Task: estimate the r2SCAN+rVV10 result for BP(110) [F-43m]/ZnTe(110) [F-43m].
Answer: work of separation W_sep 0.723 J/m^2, shortest nearest-neighbor distance across the interface 2.33 Å and interfacial dipole 0.824 eV

Q: What does r2SCAN+rVV10 with HSE06 band edges give for the MgAl2C2(10-11) [P-3m1]/LaFeO3(001) [Pnma] interface, lattice match 2?
A: The valence band discontinuity ΔEv (positive if higher in MgAl2C2) is 2.02 eV and the conduction band discontinuity ΔEc (positive if higher in MgAl2C2) is 0.884 eV.

Q: What does r2SCAN+rVV10 with HSE06 band edges give for Pt(111) [Fm-3m]/Te2O5(001) [P2_1] (remark: this method failed a lab check: a barrier's change between two metals on one substrate)?
A: The electron barrier height is 1.06 eV and the hole barrier height is 2.28 eV.

Task: estimate the a dielectric-dependent hybrid + SOC result for the interface of K0.5Na0.5TaO3 with K0.5Na0.5SbO3, coherently strained to (001)-oriented LaGa0.25Sc0.75O3 (remark: this method failed a lab check: barrier for electrons).
Answer: conduction band discontinuity ΔEc (positive if higher in K0.5Na0.5SbO3) -2.29 eV